Computed values

At the HISS level, Cd_{Hf} in monoclinic HfO2 (overall spin moment 1 μB when the defect charge is -1, 0 μB when it is -2) (remark: one charge is never the lowest (negative U); this method missed its lab check) shows a transition level above valence band (-1/-2) of 1.61 eV and a transition level below conduction band (-1/-2) of 4.97 eV. At the r²SCAN with HSE06 band edges + a hydrogenic model with r²SCAN's band mass level, Bi_{C} in zinc-blende SiC (remark: spin-orbit coupling matters here, and is left out; this method missed its lab check) shows a transition level above valence band (+1/0) of 2.19 eV and a transition level below conduction band (+1/0) of 0.04 eV.